formula & symmetry & case & method & remark & result \\
\hline
sodium zinc hydride NaZnH3 & Pm-3m & - & WC & - & D(E) averaged from about 0.4 eV below to about 0.4 eV above EF 0.063 states/eV per atom \\
Mg-Cu-Sn compound MgCu4Sn & F-43m & neutral Vac_Sn, 24 atoms per supercell & PBE & - & D(E) averaged from about 0.4 eV below to about 0.4 eV above EF 0.327 states/eV per atom \\
ordered Ta0.25Nb0.75N & Imm2 & Bi_Nb (site 2 of 2), 16.7% Bi substitution & LAK & doubtful: the average over energy may be far from the value at the Fermi level itself, and can even change the other way & D(E) averaged from about 0.4 eV below to about 0.4 eV above EF 0.201 states/eV per atom \\
delta-WN & P-6m2 & neutral W vacancy, 36-atom cell & r2SCAN+SOC & - & D(E) averaged from about 0.4 eV below to about 0.4 eV above EF 0.425 states/eV per atom \\
C15 HfV2 & - & W_Hf, 25% W substitution & revTPSS & - & D(E) averaged from about 0.4 eV below to about 0.4 eV above EF 1.590 states/eV per atom \\
Al2Pd3 & I4/mmm & - & PBE & - & D(E) averaged from about 0.4 eV below to about 0.4 eV above EF 0.349 states/eV per atom \\
shandite Co3S2Sn2 & - & Al_Sn (6-fold site), substitution level 1/8 & PBEsol & - & D(E) averaged from about 0.4 eV below to about 0.4 eV above EF 0.514 states/eV per atom; electron spin polarization in an energy window around EF 13.62 %; net spin magnetisation per cell 2.769 μ_B; maximum site-projected spin moment 0.245 μ_B \\
C15 YIr2 & Fd-3m & neutral Ir-on-Y antisite, 24-atom cell & PBE & - & D(E) averaged from about 0.4 eV below to about 0.4 eV above EF 0.821 states/eV per atom \\
titanium carbide Ti8C5 & R-3m & - & r2SCAN & - & D(E) averaged from about 0.4 eV below to about 0.4 eV above EF 0.475 states/eV per atom \\
W2SeTe3 & Pm & - & PBE+D3(BJ) & - & D(E) averaged from about 0.4 eV below to about 0.4 eV above EF 0.290 states/eV per atom \\
cadmium tin oxide CdSn5O6 & Pmm2 & neutral Vac_Sn (site 3 of 3), 24 atoms per supercell & optB86b-vdW & - & D(E) averaged from about 0.4 eV below to about 0.4 eV above EF 0.165 states/eV per atom \\
lanthanum antimonide La2Sb & I4/mmm & - & RPBE & - & D(E) averaged from about 0.4 eV below to about 0.4 eV above EF 1.130 states/eV per atom \\